V2Pd (P4/nmm) was studied in PBEsol, where its formation enthalpy equals -0.19 eV atom⁻¹.
Ta4Ge3Sn (Pm) was studied in HSE06, where its formation enthalpy equals 0.14 eV atom⁻¹.